compound, space group, method, remark, result
La2Ni16Ga, R3m, r²SCAN, -, volume 13 Å³/atom
ScNi2(110) on Mo2C(010), -, r2SCAN+rVV10, -, work of separation 4.69 J/m²; minimum distance across the interface d_min 1.84 Å; contact potential difference Φ(ScNi2) − Φ(Mo2C) -0.185 eV
C2/m CuAl(10-1) on R-3m RbDyO2(10-14), -, r2SCAN+rVV10, this method failed a lab check: work of separation, work of separation 1.17 J/m²
Fm-3m RbF(100) on R-3m NaLuS2(10-14), -, r2SCAN+rVV10, -, work of separation 0.750 J/m²; minimum distance across the interface d_min 2.19 Å; interfacial dipole -3.16 eV
Rh(111)/KCl(110), -, r2SCAN+rVV10, this method failed a lab check: a work of adhesion's change between two substrates, work of separation 0.580 J/m²; metal–substrate work of adhesion Wa (not exceeding 2σ_metal) 0.580 J/m²; equilibrium wetting angle θeq 142 °
scheelite HfGeO4, -, r²SCAN, -, modulus of elasticity in shear 104 GPa; elastic modulus 272 GPa
"Fm-3m PbTe(110) on P42/mnm SnO2(100), fit 3", -, r2SCAN+rVV10 with HSE06 band edges, -, hole barrier from PbTe into SnO2 3.07 eV; electron barrier from SnO2 into PbTe 0.598 eV
Pd2Ge(10-10) on Ag2F(01-11), -, r2SCAN+rVV10, -, work of separation 1.76 J/m²; minimum distance across the interface d_min 2.34 Å; contact potential difference Φ(Pd2Ge) − Φ(Ag2F) 0.0531 eV
BaZnO2(10-10) on InGaSb2(100) [zincblende (110)], -, r2SCAN+rVV10, -, work of separation 1.15 J/m²; minimum distance across the interface d_min 1.86 Å; interfacial dipole -0.797 eV
Ti2AlN(0001) on ZrRh3(100), -, r2SCAN+rVV10, -, work of separation 5.77 J/m²; minimum distance across the interface d_min 2.35 Å; contact potential difference Φ(Ti2AlN) − Φ(ZrRh3) 0.129 eV
"Ta2C(0001) on TiSi2(010) (Fddd), coincidence cell 3", -, r2SCAN+rVV10, -, work of separation 4.34 J/m²; minimum distance across the interface d_min 2.57 Å; contact potential difference Φ(Ta2C) − Φ(TiSi2) 0.677 eV
R-3m RbErS2(10-11) on Fd-3m Si(100), -, r2SCAN+rVV10, -, work of separation 0.949 J/m²; minimum distance across the interface d_min 2.21 Å; interfacial dipole -2.40 eV